Computed values

We ran r²SCAN+rVV10 on free-standing 2H-phase WS$_{2}$ monolayer with one S atom replaced by CF (remark: a lower bound, as the guest's own compounds aren't counted; not checked against measurements) and found that its E$_{form}$ (neutral), W-rich, C from graphite and F from F$_{2}$(g) is -0.65 eV and its E$_{form}$ (neutral), S-rich, C from graphite and F from F$_{2}$(g) is 0.62 eV.

We ran rev-vdW-DF2 on substitutional Nb on the N site (Nb_N) in freestanding monolayer h-BN (remark: the same atoms are lower as another defect; depends on the cell's size; not checked against measurements) and found that its formation energy when neutral (from bcc Nb and N2 gas) is 10.69 eV.

When rhenium atom replacing tin in a free-standing 1T-SnS$_{2}$ monolayer is calculated with HSE (remark: a hybrid suits the metal reservoir poorly; not checked against measurements), the formation energy of the neutral defect, with Re from its hcp phase and Sn from its α phase is 0.33 eV.

When a neighbouring Hf_W + O_Se defect pair in a free-standing 2H-WSe$_{2}$ monolayer is calculated with rev-vdW-DF2 (remark: a lower bound, as the guest's own compounds aren't counted; not checked against measurements), the defect formation energy (DFE) at q = 0, W-rich, with Hf relative to hcp Hf and O relative to O$_{2}$ gas is -3.81 eV and the defect formation energy (DFE) at q = 0, Se-rich, with Hf relative to hcp Hf and O relative to O$_{2}$ gas is -4.55 eV.

We ran rev-vdW-DF2 on F on S's site in free-standing monolayer PdS2 (pentagonal) (remark: a lower bound, as the guest's own compounds aren't counted; not checked against measurements) and found that its E$_{form}$ of the neutral defect, S-rich, F reference: F$_{2}$ gas is -0.62 eV and its E$_{form}$ of the neutral defect, Pd-rich, F reference: F$_{2}$ gas is -0.91 eV.

When P on N's site in free-standing monolayer ZrNCl (β) is calculated with r²SCAN+rVV10 (remark: not checked against measurements), the formation energy when neutral (from black P and N2 gas) is 4.32 eV.

When Mo-substitutional Pb in freestanding ML 2H-MoS$_{2}$ is calculated with rev-vdW-DF2 (remark: the same atoms are lower as another defect; a lower bound, as the guest's own compounds aren't counted; not checked against measurements), the E$_{f}$ (q = 0, Mo-rich, μ_Pb = μ(fcc Pb)) is 6.78 eV and the E$_{f}$ (q = 0, S-rich, μ_Pb = μ(fcc Pb)) is 4.11 eV.

When fluorine substituting for sulfur in a free-standing black-phosphorus-like puckered GeS monolayer is calculated with HSE (remark: a lower bound, as the guest's own compounds aren't counted; not checked against measurements), the E$_{form}$ of the neutral defect, Ge-rich, F reference: F$_{2}$ gas is -1.58 eV and the E$_{form}$ of the neutral defect, S-rich, F reference: F$_{2}$ gas is -1.14 eV.